orthorhombic PtSi (space group Pnma), (001) surface, 12.0 Å film by PBE => mean density of states in a window of roughly ±0.2 eV centred on E_F 0.299 states/eV per atom
WMo2 (space group Fmmm), (010) surface, 4.5 Å film by PBE => mean density of states in a window of roughly ±0.2 eV centred on E_F 1.038 states/eV per atom
NaCl-type hafnium carbide (001) surface, film 7.0 angstroms in thickness by LDA => mean density of states in a window of roughly ±0.2 eV centred on E_F 0.172 states/eV per atom
SrAuSi3 (space group I4mm) by BLYP => mean density of states in a window of roughly ±0.2 eV centred on E_F 0.244 states/eV per atom